Crystal; Space group; Theory; Debye temperature (elastic) [K]
AuGdMg2; I4/mmm, No. 139; PET-OMat-S (machine-learned potential); 204.9